Computed values

## clean TiN(100) surface, W atom (in C10H24N3W; bonded to 3 N, and to N of the surface) of the adsorbed product of the step W(NtBu)2(NMe2)2 → W(NtBu)2(NMe2)* + NMe2*, adsorbate coverage of 0.86 per nm²
PBEsol ΔSCF on r2SCAN+rVV10 geometries results
remark: its lab check passed, but had no case like this; its calibration, in a metal, may not carry over; the product may have lower forms; less sure for a transition metal in a compound
core-level W 4f7/2 binding energy (from the Fermi level, calibrated to one measured line): 32.39 eV

## wurtzite AlN in P63mc, Ta on Al's site, net spin 2 μB at charge 0 and 3 μB at charge -1
r2SCAN + one-dimensional multiphonon theory with HSE06 coupling results
remark: the carrier changes its orbital on the way; such values missed their lab check badly, and real capture can be far faster
direct multiphonon capture cross-section at 300 K (electron capture at charge 0): 2.2e-16 cm²

## SiH3CH3 on nickel-terminated δ-Ni2Si(100) (axes b < a < c) with a pre-existing CO coverage of 5.7 per nm², slab cell with a surface area of 1.05 nm²
r2SCAN+rVV10//rev-vdW-DF2 results
remark: the same calculation in rev-vdW-DF2 missed its lab check on clean surfaces; the layer rearranges into a higher form than its reference, and a lower one may exist; it may split as it lands
change in adsorption energy from the clean surface (positive if weaker): 0.46 eV

## fluorinated monoclinic HfO2(001), with 7.6 bridging F per nm², F atom (bonded to Mo; F-Mo 1.80 Å; one of 2 alike) of intact adsorbed MoF6, coverage 0.95 per nm²
r2SCAN ΔSCF on r2SCAN+rVV10 geometries results
remark: not checked against measurements; one of several forms of this termination; the surface is metastable, as it has a lower form; partly dissociated, with a bond stretched by over 18%; at best metastable, as a reacted form is lower
initial-state part of the F 1s shift (relative to F bonded to Mo in gaseous MoF6): 0.38 eV

## HfZrO4 in Pc, #7, antimony-on-hafnium substitution (SbHf), spin magnetic moments of 1 and 0 μB in charge states 0 and -1, respectively
HSE06 results
remark: one charge is never the lowest (negative U); such values missed their lab check
relaxation energy (charge 0, from the geometry of charge -1): 1.13 eV
Huang Rhys factor (charge 0, from the geometry of charge -1): 24
effective phonon energy (charge 0, along the 0/-1 configuration coordinate): 42 meV
relaxation energy (charge -1, from the geometry of charge 0): 1.19 eV
Huang Rhys factor (charge -1, from the geometry of charge 0): 26
effective phonon energy (charge -1, along the 0/-1 configuration coordinate): 40 meV

## alpha-Al2O3, gallium–silicon defect pair (GaAl–SiAl), charge +1, C1 symmetry, atom: the defect's Si, with 6 O as neighbours
RPBE at r2SCAN's lattice results
single-atom (Einstein) wavenumber (stiffest axis, with all other atoms held): 533 cm-1

## gas-phase ion-pair formation e⁻ + In(NMe2)2 → In(NMe2)⁻ + NMe2⁺ (rearranged) + e⁻
CCSD(T)//ωB97X-D3(BJ) results
remark: not checked against measurements
thermochemical threshold energy at 0 K: 6.24 eV

## a single Zr adatom at an A step (with a square microfacet) of Ru(0001)
transition-state theory on r2SCAN+rVV10 with PBEsol's prefactor results
remark: this method missed its lab check on barriers; the slab's magnetism may be an artefact
rate per path of hopping on the terrace (25 °C): 8e+06 s⁻¹
rate per path of hopping on the terrace (100 °C): 1e+08 s⁻¹
rate per path of hopping on the terrace (250 °C): 1.8e+09 s⁻¹
rate per path of hopping on the terrace (400 °C): 8.9e+09 s⁻¹

## W-O bond breaking by H2SO4(aq) in WO3 modeled as a WO2(OH)-OWO2OH cluster, 1 M pre-complexed etchant, +3 explicit H2O, new metal-ligand bond forms first
ωB97M-V/SMD//B3LYP-D4 results
remark: this method missed its lab check; includes the metal's uptake of water; the metal may hold too few waters; forms with a further bridge, which can be much lower, were left out
electronic energy of the product complex relative to the separated reactants: -97.0 kJ/mol

## Pd2Al3 in P-3m1, #164
PBEsol + non-self-consistent spin-orbit coupling on rescaled r2SCAN geometries results
remark: not checked against measurements
bulk ballistic conductance per area at 300 K (along [1-210]): 0.555 ×10¹⁵ S/m²

## interfacial Nb in the Rh(111)/SiO2(0001) coincidence interface (crystalline SiO2, α-quartz structure, O-terminated), solute coverage 1 atom per 0.81 nm², 13:4 coincidence cell, 13.9° rotation, SiO2 strained -1.5% and -1.5%
PBEsol results
remark: the same calculation in r2SCAN missed its lab check; an idealized interface, with no sites tried inside the SiO2; may depend strongly on the coverage; the fracture surfaces are metastable; the bare oxygen-rich face may have a lower form
Rice-Wang change in the work of separation per solute atom (negative if embrittling) (solute on the Rh fracture surface): 1.98 eV

## breaking of the germanium–germanium bond in GeH(OH)2-GeH3 (a molecular model of germanium) by the OH⁻ anion with the N(CH3)4⁺ cation in water, reactants plus 3 explicit H2O, preformed etchant complex conc. 1 M, associative mechanism
LC-ωPBE-D3(BJ)/SMD//B3LYP-D4 results
remark: this method missed its lab check
Gibbs energy of the reactant complex relative to the separated reactants (25 °C): 4.9 kJ/mol
Gibbs energy of the first transition state relative to the separated reactants (Ge-O forms and 2 H transfers, 25 °C): 36.9 kJ/mol
Gibbs energy of the first intermediate relative to the separated reactants (adduct, 25 °C): 22.4 kJ/mol
Gibbs energy of the second transition state relative to the separated reactants (Ge-Ge breaks, 25 °C): 71.5 kJ/mol
Gibbs energy of the second intermediate relative to the separated reactants (with the bond broken and a new group on the center, 25 °C): 59.4 kJ/mol
Gibbs energy of the third transition state relative to the separated reactants (H transfer, 25 °C): 75.4 kJ/mol

## oxygen vacancy (V_O) close to the interface between amorphous Y2O3 and amorphous SiO2, d = 2.7 Å from interface 1 into a-Y2O3, local coordination 4 × Y
r2SCAN results
remark: one site in one model; a metastable level in HSE06; a nearby site is lower; a lower state of another sort isn't counted; the same calculation in HSE06 missed its lab check
transition level above valence band of amorphous Y2O3 (+1/0): 2.91 eV

## amorphous InGaO_x (In/Ga = 3/1), Ga atom (bonded to 4 O; 3.42 Å from the defect) at an O vacancy holding two H (charge +2; as one H on metal and a hydroxyl; the missing O was bonded to 2 In and 2 Ga; nearest metals Ga at 1.8 Å, In at 2.4 Å, Ga at 2.4 Å, In at 2.4 Å and Ga at 3.4 Å)
LAK on r2SCAN geometries results
remark: such values missed their lab check; a learned potential made the glass
quadrupole coupling C_Q of ⁷¹Ga: -10.2 MHz

## amorphous In-Ga-Zn oxide (In:Ga:Zn = 3:2:1), Zn atom (bonded to 4 O; 3.71 Å from the defect) at an O vacancy with one H 2.8 Å away (charge -1; as H on metal; the missing O was bonded to 4 In; the metals nearest to the vacant site are In at 1.7 Å, In at 2.0 Å, In at 2.2 Å, In at 2.4 Å and Ga at 3.4 Å)
r2SCAN results
remark: such values missed their lab check; a learned potential made the glass; it may ionize in a larger cell; metals trap two of the electrons, and in HSE06 such forms are almost never as stable as charge +1; the sign means little, as η is near 1
quadrupole coupling C_Q of ⁶⁷Zn: -21.7 MHz
field-gradient asymmetry η: 0.98

## amorphous In-Ga-Zn oxide (In:Ga:Zn = 2:1:2), O atom (bonded to 1 In, 1 Ga and 1 Zn; 3.73 Å from the defect) at an O vacancy (charge +2; the missing O was bonded to 1 In, 1 Ga and 2 Zn; nearest metals Ga at 2.1 Å, Zn at 2.4 Å, In at 2.6 Å, Zn at 2.8 Å and In at 3.1 Å)
r2SCAN results
remark: such values missed their lab check; a learned potential made the glass; includes a lasting rearrangement of the glass; the sign means little, as η is near 1
quadrupole coupling C_Q of ¹⁷O: -4.38 MHz
field-gradient asymmetry η: 0.97

## one C atom on a free-standing trigonal-prismatic (1H) MoS2 monolayer with one missing S in each face at the closest possible spacing
HSE06-D3(BJ) on r2SCAN+rVV10 geometries results
remark: r2SCAN+rVV10 missed the one such barrier measured; only between two bound sites, not for getting free; partly strain, at r2SCAN+rVV10's lattice constant
barrier to pass through the sheet from where it lands: 0.39 eV

## zinc-blende CdTe in F-43m, vacancy of Cd next to interstitial H, charge -1, atom: Cd with 4 Te at 2.79 to 2.87 Å, 4.5 Å from the defect
r2SCAN ΔSCF results
remark: such values missed their lab check, which had only other elements
core-level Cd 3d binding-energy shift (relative to the perfect crystal): -0.40 eV
initial-state part of the Cd 3d shift (relative to the perfect crystal): -0.40 eV
final-state (screening) part of the Cd 3d shift (relative to the perfect crystal): 0.00 eV

## sphalerite ZnSe, lead-on-zinc substitution (PbZn), spin magnetic moments of 0 and 1 μB in charge states +2 and +1, respectively
DD-r2SCAN results
remark: such values missed their lab check
vertical emission energy if radiative (electron capture at charge +2): 1.86 eV
vertical photoionization energy (electron release from charge +1): 2.66 eV
vertical emission energy if radiative (hole capture at charge +1): 0.15 eV
vertical photoionization energy (hole release from charge +2): 0.95 eV

## reaction Co(iPr-amd)2* → Co(iPr-amd)* + iPr-amd* on Si-terminated CoSi2(111), iPr-amd: N,N'-diisopropylacetamidinate
rev-vdW-DF2 results
Co-N distance in the transition state (breaking bond): 2.68 Å
magnitude of the transition state's imaginary frequency (rigid slab): 97 cm-1
net Bader charge on the adsorbate in the transition state: -1.06 e
zero-point correction to the forward barrier: 0.00 eV

## amorphous GaZnO_x (Ga/Zn = 1/2), O atom (bonded to 2 Ga and 1 Zn at 1.89 to 1.97 Å), defect-free, melt-quenched sample 5
HSE06 on r2SCAN geometries results
remark: such values missed their lab check; a learned potential made the glass
quadrupole coupling C_Q of ¹⁷O: 4.39 MHz

## zincblende CdS in F-43m, #216, scandium-on-cadmium substitution (ScCd), Δμ_i = 0 for all elements, relative to the elemental phases
rev-vdW-DF2 with HSE06 band edges results
remark: not checked against measurements
formation energy with Fermi level in mid gap: -3.01 eV
most stable charge with Fermi level in mid gap: 1 e

## a-Al2O3 on a-InGa3Zn2O8, Zn atom (bonded to 4 O at 1.89 to 2.10 Å; 1.3 Å from the defect's centre; 2.1 Å into the amorphous InGa3Zn2O8 from the interface) at a Ga vacancy with added H (charge -2; 1.6 Å into the amorphous InGa3Zn2O8 from the interface) in a stack
r2SCAN ΔSCF on HSE06 geometries results
remark: atoms' shifts narrowly missed their lab check; one small model of the interface; includes a wider rearrangement of the stack; atoms move off their sites
core-level Zn 2p binding-energy shift (relative to the mean line inside the amorphous InGa3Zn2O8 without the defect): -0.84 eV

## ZnInGaO4 in R3m, #160, hydrogen at an interstitial site (H(i)), modeled as ordered, q = +1 defects at 1E20/cm³, no phonon scattering by electrons or holes
r2SCAN + T-matrix and Boltzmann transport results
remark: this method missed its lab check on dopants that give free carriers; the defect's scattering is probably a little low; the real, disordered material conducts heat much less well; rough, as an atom is too loosely held to be harmonic
mean phonon-defect scattering rate (1 THz): 1.4 ns⁻¹
mean phonon-defect scattering rate (1.5 THz): 13 ns⁻¹